Calculated properties

When triclinic SeTeZn<sub>2</sub> in P1 is calculated with PET-OMat-S (machine-learned potential), the ΔE vs. P3m1 order is -4.873 meV atom⁻¹. We ran DFT-r2SCAN on rhombohedral CNVW in R3m (+1% uniaxial strain along [0001]) and found that its mean lateral strain ε<sub>lat</sub> is -0.228 %. When orthorhombic Ge<sub>5</sub>La<sub>2</sub>Ni<sub>3</sub> in Ibam is calculated with DFT-PBE, the formation energy per atom is -0.7 eV atom⁻¹. When tetragonal CNNbTa in P4/mmm is calculated with PET-OMAD-S (machine-learned potential), the G<sub>Hill</sub> is 154.5 GPa, the Young's modulus E in the Hill approximation is 397.7 GPa, the C11 is 509.6 GPa, the C12 is 292.0 GPa, the C13 is 136.7 GPa and the C33 is 647.0 GPa. We ran DFT-PBE on rhombohedral O<sub>3</sub>SnZn in R3c (+1.5% uniaxial strain along [0001], other dimensions held) and found that its ΔE vs. the undeformed cell is 1.668 meV atom⁻¹ and its σ (uniaxial, tension positive) is 3.421 GPa. When monoclinic AgF<sub>4</sub>Li in P2<sub>1</sub>/c (+4.5% uniaxial strain along [100]) is calculated with DFT-PBEsol, the ΔE vs. the undeformed cell is 4.396 meV atom⁻¹ and the σ (uniaxial, tension positive) is 2.404 GPa. We ran DFT-r2SCAN on orthorhombic Li<sub>2</sub>NbSe<sub>2</sub> in Fmm2 and found that its volume per atom is 21 Å^3/atom. When MgZnO2 in R3m (at 3 GPa) is calculated with DFT (LDA), the volume per atom is 11 Å^3/atom.